Calculated properties

With DFT-r2SCAN, we obtain for Sr6CSeCl6 [P4/mmm] a B0 of 36 GPa.
With MACE-MPA-0 (machine-learned potential), we obtain for InAl3PSb3 [Pmm2] (remark: without LO-TO splitting) a highest-frequency Γ mode without LO–TO splitting of 341 cm-1.
With DFT-HSE06, we obtain for strontium zirconium oxide (Sr4Zr3O10) [I4/mmm] an a-axis lattice constant of 4.136 angstrom, a unit-cell edge length c of 29.20 angstrom, a mass per unit volume of 5.213 g/cc, an average nearest-neighbour interatomic distance of 2.205 angstrom, a shortest Zr–neighbor distance in the first coordination shell of 2.066 angstrom and a maximum first-shell Zr–neighbour separation r_max of 2.098 angstrom.
Calculations on ludlockite PbFe4As10O22 (biaxial ε∥ = +0.5%, (001) plane) with DFT-HSE06 (remark: not the ground state) yield a total magnetic moment per atom of 0.54 Bohr magnetons per atom.
When unstrained SiSe2 (phase not stated) is measured, the band gap is 2.4 eV. With PBE0-1/3, we obtain for SiSe2 [P21/c] (-1% uniaxial strain along [010]) a calculated electronic band gap of 4.49 eV.
Calculations on Ti2AuAg [Pmma] with PET-OMAD-S (machine-learned potential) yield an atomic volume of 16.4 A^3/atom.
With DFT-r2SCAN, we obtain for the Ba-Co compound Ba3Co [Cmmm] a mass per unit volume of 4.128 g/cc, an average nearest-neighbour interatomic distance of 3.005 angstrom, an a-axis lattice constant of 6.202 angstrom, a b lattice parameter of 14.03 angstrom, a unit-cell edge length c of 4.353 angstrom and a mean distance between the cobalt site and the 6 closest atoms of 3.016 angstrom.
With DFT-PBEsol, we obtain for SrCaRu2O6 [P4/mmm] (remark: doubtful) a heat of formation of -1.84 eV/atom.
With SevenNet-l3i5+D3(BJ) (machine-learned potential), we obtain for GeSiO4 [Fdd2] (+3% uniaxial strain parallel to [001]) an atomic volume of 15.2 A^3/atom.
Calculations on HfNbCS [P3m1] with r2SCAN-L (remark: doubtful: it includes the strain energy of another functional's geometry) yield an E − E(P-6m2 ordering) of 2.914 meV/atom.
With PBEsol+SOC, we obtain for strontium cobalt nickel fluoride (SrCo2NiF8) [P2/m] (remark: not the ground state) a total magnetic moment per atom of 0.67 Bohr magnetons per atom.
Calculations on zirconium tungsten germanide (ZrWGe) [P4/nmm] with DFT-PBEsol yield a density of states within about 0.2 eV of the Fermi energy of 0.643 states/eV per atom.
With DFT-PBEsol, we obtain for yttrium sodium oxide (YNaO2) [P63/mmc] a lowest q = 0 optical phonon frequency ν_opt (minus sign if imaginary) of -91.74 cm-1, a mean electronic dielectric constant ε∞ of 3.665 and a directionally averaged long-wavelength refractive index of 1.914.
Calculations on gallium aluminum phosphide (GaAl2P3) [Cc] (+2% axial strain along [100] at fixed cross-section) with DFT-r2SCAN yield a CBM effective mass of 0.35 m_0.
With DFT-PBEsol, we obtain for the Co-Cu-Sn compound CoCu3Sn4 [P-3m1] a density of states within about 0.2 eV of the Fermi energy of 0.418 states/eV per atom, a GH of 42.01 GPa, a Hill-averaged Young's modulus of 111.1 GPa, an elastic tensor component C11 of 143.2 GPa, an elastic tensor component C12 of 92.73 GPa and an elastic tensor component C13 of 75.45 GPa.
With HSE06+D3(BJ), we obtain for C6H4ClNO2 [P1] (at p = 6 GPa) a lowest q = 0 optical phonon frequency ν_opt (minus sign if imaginary) of 97.33 cm-1.
Calculations on C10H10O2S2 [C2/c] (biaxial ε∥ = -0.75%, (010) plane) with r2SCAN+rVV10 yield a CBM effective mass of 2.35 m_0.
With r2SCAN+D3(BJ), we obtain for C4H8N10O8 [P-1] (biaxial ε∥ = +1.6%, (010) plane) (remark: doubtful) a mh* (harmonic average over directions) of 8.879 m_0.
With PET-OMat-S (machine-learned potential), we obtain for Al7N2P5 [I-4m2] a GH of 56.43 GPa, a Hill-averaged Young's modulus of 142.5 GPa, an elastic tensor component C11 of 191.7 GPa, an elastic tensor component C12 of 45.20 GPa, an elastic tensor component C13 of 74.83 GPa and an elastic tensor component C33 of 133.5 GPa.
With PET-OMat-S (machine-learned potential), we obtain for SrGa2As2 [P63/mmc] a lowest q = 0 optical phonon frequency ν_opt (minus sign if imaginary) of 44.04 cm-1.
With DFT-PBEsol, we obtain for the Ti-Mn-Fe-Ga compound TiMnFeGa [P-43m] a calculated electronic band gap of 0.00 eV.
Calculations on the Co-Ni-Cu compound Co2Ni2Cu3 [Imm2] (at p = 16 GPa) with DFT (LDA) yield a total magnetic moment per atom of 0.54 Bohr magnetons per atom.
With rSCAN, we obtain for LaFCl2 [R3m] (+1.5% uniaxial strain along [1-100], other dimensions held) a mh* (harmonic average over directions) of 1.342 m_0.
Calculations on Hg3Cd5S7Se [P3m1] with DFT-r2SCAN yield a mass per unit volume of 5.825 g/cc, an average nearest-neighbour interatomic distance of 2.561 angstrom, an a-axis lattice constant of 4.201 angstrom, a unit-cell edge length c of 27.37 angstrom and a mean distance between the cadmium site and the 4 closest atoms of 2.565 angstrom.
With GLLB-SC, we obtain for Pb6STe5 [C2/m] (biaxial ε∥ = -2%, (010) plane) a mh* (harmonic average over directions) of 0.145 m_0.
Calculations on CaNi4Sb2 [R-3m] with DFT-PBEsol yield an a-axis lattice constant of 4.111 angstrom, a unit-cell edge length c of 23.87 angstrom, a mass per unit volume of 7.393 g/cc and an average nearest-neighbour interatomic distance of 2.547 angstrom.
Calculations on the Ca-Nd-Pd compound Ca3NdPd4 [P4/mmm] with MACE-MPA-0 (machine-learned potential) yield an elastic tensor component C44 of 23.46 GPa, a νH of 0.324, an isotropic aggregate VP of 3.722 km s⁻¹, an isotropic aggregate VS of 1.899 km s⁻¹ and a Debye temperature from elastic constants of 224.3 K.
Experiment gives unstrained NaCl (cubic, Fm-3m) a band gap of 8.8 eV. Calculations on B1 common salt (biaxial ε∥ = +2.25%, (110) plane) with HSE06@PBE yield a calculated electronic band gap of 6.26 eV.
Calculations on the Ta-Mn-Ga compound TaMn2Ga [P4/mmm] with DFT (LDA) yield a heat of formation of -0.19 eV/atom.
Calculations on tantalum chromium tungsten carbide (TaCrW2C3) [R3m] (at p = 9 GPa) with DFT-r2SCAN yield a volume change of -2.600 %.
Calculations on strontium palladium arsenide (Sr2Pd4As3) [I-4m2] (at p = 6 GPa) with r2SCAN+rVV10 yield a density of states within about 0.2 eV of the Fermi energy of 0.410 states/eV per atom.
Calculations on CuGaSi2O6 [R3] (biaxial ε∥ = +2%, (0001) plane) with DFT-r2SCAN (remark: doubtful) yield a mh* (harmonic average over directions) of 4.314 m_0.